First-principles data

Calculations on Mg on Si's site next to Sn on Si's site in alpha-quartz SiO2 [P3221] (in its lowest form at each charge) with HSE06 hybrid DFT (remark: not checked against measurements) yield a minimum eigenvalue of the elastic dipole tensor P(q = -2), electron chemical potential at the VBM (positive for a defect that expands the host) of 0.0 eV, a second-largest principal value of the elastic dipole tensor P_ij at q = -2 with the Fermi level at the valence band edge (positive sign for expansion) of 5.0 eV and a largest eigenvalue of the defect force-dipole tensor at charge -2, with the Fermi level at the valence band edge (positive when the defect expands the lattice) of 10.9 eV.
Calculations on an atom of chlorine bound to the silicon-terminated (111) face of CoSi2 already covered with 6.3 iodine atoms per square nanometer (in-plane cell area 1.12 nm²) with rev-vdW-DF2 (remark: the layer has a lower arrangement that the search missed) yield a sum of net atomic Bader charges over the adsorbate of -0.66 e, a ΔΦ_ads of 0.23 eV and a wavenumber of the stiffest harmonic adsorbate mode of 287 cm^-1.